When WMo3Se4Te4 (#156) is calculated with SCAN+rVV10, the formation energy is -0.41 eV per atom. We ran DFT-HSE06 on BeHg4S3Te2 (R3m) and found that its formation energy is -0.26 eV per atom. When cesium magnesium zinc phosphide (CsMgZn3P3) (#25) is calculated with DFT-PBEsol, the formation energy is -0.40 eV per atom. When Ti2InGa (P4/mmm) is calculated with rVV10, the formation energy is -0.26 eV per atom. When Ga2SeS (#1) is calculated with r2SCAN+D3(BJ), the formation energy is -0.75 eV per atom. We ran vdW-DF-cx on cesium aluminum selenide (CsAlSe2) (#40) (remark: doubtful: it includes the strain energy of another functional's geometry) and found that its formation energy is -1.16 eV per atom. When lithium rubidium molybdate (#82) is calculated with DFT-PBEsol, the formation energy is -2.18 eV per atom. When T′-La-438 is calculated with DFT-r2SCAN, the formation energy is -2.71 eV per atom. When the Co-Cu-In compound CoCu2In (#123) is calculated with DFT (LDA), the formation energy is 0.06 eV per atom. We ran DFT-PBEsol on D022 niobium trialuminide (#139) and found that its formation energy is -0.43 eV per atom. When stannite Cu2CdSiTe4 is calculated with PBEsol+D3(BJ), the formation energy is -0.06 eV per atom. We ran DFT (LDA) on silver aluminum tin telluride (AgAlSnTe4) (#82) and found that its formation energy is -0.23 eV per atom. When the Ru-Al compound RuAl3 (#136) is calculated with PET-OMAD-S (machine-learned potential), the formation energy is -0.45 eV per atom. When tantalum lead phosphide (TaPbP) (#129) is calculated with PET-MAD-S 1.6 (machine-learned potential), the formation energy is 0.38 eV per atom. When the Hf-Ti-Ni compound HfTiNi6 (#187) is calculated with AM05, the formation energy is -0.51 eV per atom. We ran DFT-HSE06 on sodium palladium oxide (Na2Pd3O4) (#71) and found that its formation energy is -0.92 eV per atom. When the Zn-Y-Sn compound ZnYSn2 (#123) is calculated with MACE-MPA-0 (machine-learned potential), the formation energy is -0.44 eV per atom. We ran PET-MAD-S 1.6 (machine-learned potential) on CaAuAgSiGe (#20) and found that its formation energy is -0.40 eV per atom. When yttrium scandium aluminum nitride (YSc2AlN4) (#47) is calculated with rev-vdW-DF2 (remark: doubtful: it includes the strain energy of another functional's geometry), the formation energy is -1.78 eV per atom. When SnGeSi (C2/m) is calculated with PET-OMat-S (machine-learned potential), the formation energy is 0.08 eV per atom. We ran DFT-r2SCAN on Ga2Al2PSb3 (#42) and found that its formation energy is -0.31 eV per atom. When Ti5VC3N3 (P3m1) is calculated with r2SCAN+SOC, the formation energy is -1.43 eV per atom. We ran r2SCAN+rVV10 on CaGe2AsP (#10) and found that its formation energy is -0.49 eV per atom. We ran DFT-r2SCAN on niobium rhodium germanide (NbRhGe) (#216) and found that its formation energy is -0.67 eV per atom.